In2AlAs2Sb (P-3m1)
functional: DFT-HSE06
N(E) within ~0.2 eV of EF: 0.357 states/eV per atom

Pd6SiC2 (P-6), cell parameters taken from Ti6SiC2
functional: DFT-r2SCAN
N(E) within ~0.2 eV of EF: 0.258 states/eV per atom

Ag8Cu intermetallic (C2/m), under biaxial strain of +4.5% in the (100) plane
functional: DFT-r2SCAN
N(E) within ~0.2 eV of EF: 0.260 states/eV per atom
ΔE vs. the undeformed cell: 30.07 meV/atom
mean in-plane normal stress in the tension-positive convention: 5.913 GPa

AuAl intermetallic (P21/m), +1% [001] uniaxial strain
functional: mBEEF
N(E) within ~0.2 eV of EF: 0.228 states/eV per atom

Nb6NiAu intermetallic (Pm-3)
functional: DFT-PBEsol
N(E) within ~0.2 eV of EF: 1.291 states/eV per atom
polycrystalline shear modulus in the Voigt-Reuss-Hill approximation: 81.10 GPa
VRH-averaged elastic modulus E: 214.2 GPa
C11: 372.0 GPa
C12: 112.3 GPa
C44: 58.62 GPa

Ga2AlAs3 (F222)
functional: DFT-PBEsol
N(E) within ~0.2 eV of EF: 0.348 states/eV per atom

BaPdSiGe2 (I4mm), under biaxial strain of +2.25% in the (001) plane
functional: DFT (LDA)
N(E) within ~0.2 eV of EF: 0.389 states/eV per atom

Ca2Ni2O5 (P4/mmm)
functional: SG4
N(E) within ~0.2 eV of EF: 0.664 states/eV per atom

Hf3Pt2NiAl3 intermetallic (P-62m), +2.4% [0001] uniaxial strain
functional: AM05+SOC
N(E) within ~0.2 eV of EF: 0.386 states/eV per atom

Ti3Mo5 (P4/mmm), +2.4% biaxial strain in the (110) plane
functional: DFT-HSE06
N(E) within ~0.2 eV of EF: 0.852 states/eV per atom
mean in-plane normal stress in the tension-positive convention: 4.830 GPa

Zr4NbN4 (zirconium niobium nitride) (I4/m), cell parameters taken from Ti4NbN4
functional: r2SCAN+SOC
N(E) within ~0.2 eV of EF: 0.307 states/eV per atom

Ti3Nb3C4 (titanium niobium carbide) (P3m1), cell parameters taken from Ti3Cr3C4
functional: DFT-r2SCAN
N(E) within ~0.2 eV of EF: 0.486 states/eV per atom

Cu2CrGeSe4 (I-42m), (001)-plane biaxial strain: +3%, cell clamped out of plane
functional: DFT-PBEsol
N(E) within ~0.2 eV of EF: 0.453 states/eV per atom
DOS spin polarization near EF: 77.76 %
maximum spin magnetic moment on a single atom: 3.310 Bohr magnetons
ΔE vs. the undeformed cell: 15.91 meV/atom
mean in-plane normal stress in the tension-positive convention: 3.896 GPa

L21 MnFe2Si, (001)-plane biaxial strain: +3%, cell clamped out of plane
functional: MS-B86bl
N(E) within ~0.2 eV of EF: 0.571 states/eV per atom
average Fermi velocity: 1.746 10⁵ m/s
DOS spin polarization near EF: 99.21 %
maximum spin magnetic moment on a single atom: 2.726 Bohr magnetons
mean in-plane normal stress in the tension-positive convention: 12.54 GPa

FeCo7 intermetallic (Fm-3m)
functional: DFT-PBEsol
N(E) within ~0.2 eV of EF: 1.056 states/eV per atom
DOS spin polarization near EF: -67.38 %
maximum spin magnetic moment on a single atom: 2.482 Bohr magnetons
magnetocrystalline anisotropy K per atom (K > 0 for an easy axis): 0.000 meV/atom
MAE density (easy axis if positive): 0.000 MJ/m³
orbital part of the moment on the most strongly magnetic element: 0.050 Bohr magnetons

Ti2NbN3 (Immm), -3% biaxial strain in the (010) plane
functional: BLYP
N(E) within ~0.2 eV of EF: 0.431 states/eV per atom

Pt4Ag3Sn intermetallic (I4/mmm), under biaxial strain of -1.2% in the (110) plane
functional: AM05
remark: doubtful: the k-mesh, or the interpolation on it, may be too coarse
N(E) within ~0.2 eV of EF: 0.346 states/eV per atom

Cd3SnS3Se (P4/mmm)
functional: MS2
N(E) within ~0.2 eV of EF: 0.149 states/eV per atom

La5InSe4 (lanthanum indium selenide) (I4/m), +2% strain along [110], no Poisson relaxation
functional: DFT-PBEsol
N(E) within ~0.2 eV of EF: 0.494 states/eV per atom
ΔE vs. the undeformed cell: 4.316 meV/atom
applied uniaxial stress (σ > 0 for tension): 2.405 GPa

IrRhNi2Al4 intermetallic (R-3m)
functional: DFT (LDA)
N(E) within ~0.2 eV of EF: 0.547 states/eV per atom

TiSnS2Se2 (Cm), -2.4% [010] uniaxial strain
functional: DFT-r2SCAN
N(E) within ~0.2 eV of EF: 0.178 states/eV per atom

GaAl3N3Sb (Cm)
functional: optB88-vdW
N(E) within ~0.2 eV of EF: 0.281 states/eV per atom

ZrTaSTe3 (P3m1), under biaxial strain of +1.5% in the (0001) plane
functional: r2SCAN+rVV10
N(E) within ~0.2 eV of EF: 0.615 states/eV per atom

Ti4MoIr3 (I4/mmm), on the lattice of Hf4MoIr3
functional: rev-vdW-DF2
N(E) within ~0.2 eV of EF: 0.642 states/eV per atom